First-principles data

Hf4Ag3PdCu4 (Pmm2, #25) by SOGGA (remark: doubtful: it includes the strain energy of another functional's geometry) -> ΔE vs. I4mm order -1.685 meV per atom
NbMoCo (Cm, #8), Cm order by DFT (LDA) (remark: doubtful: it includes the strain energy of another functional's geometry) -> ΔE vs. I4mm order 91.36 meV per atom